Calculated properties

At the optB88-vdW//rev-vdW-DF2 level, SiH2Br2 on Si-terminated ZrSi2(021) (cell axes c < a < b) (remark: the same calculation in rev-vdW-DF2 missed its lab check) shows an adsorption energy E_ads (negative = bound) of -0.58 eV and a formation energy taking HBr(g), SiH4(g) and H2(g) as reference states of -2.15 eV.

According to RPBE-D3//r2SCAN+rVV10, Cl2 adsorption on fluorinated rutile-phase TiO2(110) (5.2 F_t and 5.2 F_br per nm²) (molecular adsorption, coverage 0.87 nm⁻²) (remark: not checked against measurements; depends on the slab's thickness; the surface is metastable, as it has a lower form) has an adsorption energy (negative if bound) of -0.22 eV.

According to rev-vdW-DF2, O3 adsorbed on Ru(0001) precovered with 1.9 chd per nm² (1.59 nm² cell, chd: 1,3-cyclohexadiene) (remark: this method missed its lab check on clean surfaces; includes a transfer of charge that depends on the cell, and is probably overstated; an adsorbed state may be short-lived; only a state on top of the layer, and a chemisorbed one may have been missed; it may split as it lands) has an adsorption energy E_ads (negative = bound) of -1.21 eV.

According to ωB97M-V//r2SCAN+rVV10, GaMe3 adsorbed on α-cristobalite SiO2(101) with 4.9 NH2 per nm² (molecular adsorption, coverage 0.61 nm⁻²) (remark: not checked against measurements; the surface is metastable, as it has a lower form) has an adsorption energy (negative if bound) of -1.11 eV.

At the optB88-vdW//rev-vdW-DF2 level, CH3* on Cl-precovered Mo(321), 7.2 Cl nm⁻² (slab area 1.11 × 10⁻¹⁴ cm² per cell) (remark: the same calculation in rev-vdW-DF2 missed its lab check on clean surfaces) shows an adsorption energy E_ads (negative = bound) of -2.29 eV and a ΔΔE_ads vs. clean surface (positive = weaker binding) of 0.47 eV.

According to r2SCAN+rVV10, SiMe3(NMe2) adsorbed on fluorinated α-Al2O3(1-102), with 8.2 terminal F and 8.2 bridging F per nm² (molecular adsorption, coverage 0.82 nm⁻²) (remark: not checked against measurements; the surface is metastable, as it has a lower form; a bond of the surface opens) has an adsorption energy (negative if bound) of -2.27 eV.

According to r2SCAN+rVV10//rev-vdW-DF2, TiCl4 adsorbed on Al-terminated γ-TiAl(110) precovered with 8.8 H per nm² (slab area 1.37 × 10⁻¹⁴ cm² per cell) (remark: the same calculation in rev-vdW-DF2 missed its lab check on clean surfaces; the energy of spin polarization is rev-vdW-DF2's; the slab's lower magnetic state isn't used) has an adsorption energy E_ads (negative = bound) of -2.58 eV and a ΔΔE_ads vs. clean surface (positive = weaker binding) of 0.05 eV.

At the r2SCAN+rVV10 level, PH3 on GaN(10-10) (F on every top Ga, H on every top N, one each) (molecular adsorption, coverage 1.01 nm⁻²) (remark: not checked against measurements) shows an adsorption energy (negative if bound) of -0.44 eV.

According to RPBE//rev-vdW-DF2, atomic F adsorbed on Ir(100) (remark: the same calculation in rev-vdW-DF2 missed its lab check) has an adsorption energy E_ads (negative = bound) of -3.37 eV and a formation energy ΔE_f with respect to gaseous HF and H2 of 0.31 eV.

According to r2SCAN+rVV10, SiMeCl3 adsorbed on Si(111), with one H on each top Si atom (molecular adsorption, coverage 0.87 nm⁻²) (remark: not checked against measurements) has an adsorption energy (negative if bound) of -0.27 eV.

According to RPBE//rev-vdW-DF2, RhCl(CO)2* on Cl-precovered Rh(211), 5.6 Cl nm⁻² (slab area 1.07 × 10⁻¹⁴ cm² per cell) (remark: the same calculation in rev-vdW-DF2 missed its lab check on clean surfaces; the layer rearranges into a higher form than its reference, and a lower one may exist) has an adsorption energy E_ads (negative = bound) of -0.96 eV.

According to ωB97M-V//r2SCAN+rVV10, RuCp2 adsorbed on AlN(10-10), with one F on each top Al and one H on each top N (coverage 1.08 per nm², intact) (remark: not checked against measurements) has an adsorption energy (negative if bound) of -0.59 eV.

According to ωB97M-V//r2SCAN+rVV10, acetylacetone (enol) adsorbed on Ge(100)-(2×1), with one SH and one H on each dimer, and every SH on the same side of the row (coverage 0.78 per nm², intact) (remark: not checked against measurements) has an adsorption energy (negative if bound) of -0.58 eV.

At the rev-vdW-DF2 level, H2 on Si-terminated Mo3Si(110) with 8.9 Cl atoms per nm² preadsorbed (slab area 1.35 × 10⁻¹⁴ cm² per cell) (remark: this method missed its lab check on clean surfaces) shows an adsorption energy E_ads (negative = bound) of -0.05 eV.

According to RPBE//rev-vdW-DF2, Co(CO)4 adsorbed on Al/Co-terminated CoAl(110) precovered with 4.4 CO per nm² (0.91 nm² cell) (remark: the same calculation in rev-vdW-DF2 missed its lab check on clean surfaces; an adsorbed state may be short-lived; it may split as it lands) has an adsorption energy E_ads (negative = bound) of -1.53 eV and a ΔΔE_ads vs. clean surface (positive = weaker binding) of 0.88 eV.

According to ωB97M-V//r2SCAN+rVV10, adsorbed ClF3 on the Si0.5Ge0.5(100)-2×1 surface with singly Cl-terminated dimers (one Cl per dimer atom) (molecular adsorption, coverage 0.82 nm⁻²) (remark: not checked against measurements; one random arrangement of the alloy; at best metastable, as a reacted form is lower in r2SCAN+rVV10) has an adsorption energy (negative if bound) of -0.32 eV.

At the r2SCAN+rVV10 in VASP level, adsorption structure of BH3 on unterminated cubic TaN(100), distorted (molecular adsorption, coverage 0.65 nm⁻²) (remark: this method missed its lab check; may be in another magnetic state; the thin slab distorts; counts from the monomer, though the vapour can be largely dimers; the surface is metastable, as it has a lower form) shows an adsorption energy (negative if bound) of -2.80 eV.

According to optB88-vdW//rev-vdW-DF2, cyclo[C(CHCH3)CHCHCHCH] adsorbed on Co/Si-terminated CoSi2(110) (remark: the same calculation in rev-vdW-DF2 missed its lab check) has an adsorption energy E_ads (negative = bound) of -2.15 eV and a formation energy ΔE_f with respect to gaseous CH4 and H2 of 6.07 eV.

According to RPBE//rev-vdW-DF2, CH3C(CH2)CH3 adsorbed on the Al-terminated NiAl(100) surface (remark: the same calculation in rev-vdW-DF2 missed its lab check) has an adsorption energy E_ads (negative = bound) of -0.68 eV and a formation energy ΔE_f with respect to gaseous CH4 and H2 of 3.00 eV.

According to RPBE-D3//r2SCAN+rVV10, Zr(NMe2)4 adsorbed on bare Cu2O(111) (coverage 0.81 per nm², intact) (remark: not checked against measurements) has an adsorption energy (negative if bound) of -4.12 eV.

At the RPBE//rev-vdW-DF2 level, AlH2(Me-amd) adsorbed on Al/Cu-terminated θ-CuAl2(101) (Me-amd: N,N'-dimethylacetamidinate) (remark: the same calculation in rev-vdW-DF2 missed its lab check) shows an adsorption energy E_ads (negative = bound) of -0.24 eV and an E_form using solid Al and CH4, NH3 and H2 gases as references of 4.74 eV.

According to r2SCAN+rVV10, (dimethylamino)trimethylsilane adsorbed on clean Ag(111) (molecular adsorption, coverage 0.87 nm⁻²) (remark: this method missed its lab check) has an adsorption energy (negative if bound) of -0.87 eV.

At the r2SCAN+rVV10//rev-vdW-DF2 level, SiH3CH3 adsorbed at 4.0 N(CH3)2 nm⁻² precoverage on the Si-terminated tetragonal MoSi2(112) surface (slab area 1.24 × 10⁻¹⁴ cm² per cell) (remark: the same calculation in rev-vdW-DF2 missed its lab check on clean surfaces) shows an adsorption energy E_ads (negative = bound) of -0.31 eV and a ΔΔE_ads vs. clean surface (positive = weaker binding) of 0.01 eV.

At the r2SCAN+rVV10//rev-vdW-DF2 level, AlCl3 adsorbed on Al-terminated RuAl(100) precovered with 2.5 acac per nm² (1.61 nm² cell, acac: acetylacetonate) (remark: the same calculation in rev-vdW-DF2 missed its lab check on clean surfaces) shows an adsorption energy E_ads (negative = bound) of -3.16 eV.